Computed values

| formula | symmetry | system | functional | remark | defect formation energy E^f for a mid-gap Fermi level [eV] |
|---|---|---|---|---|---|
| MgAgSb | I-4c2 | Al on Mg's site, in the growth that favours it most | r2SCAN with HSE06 band edges | further charges may be stable | 0.96 |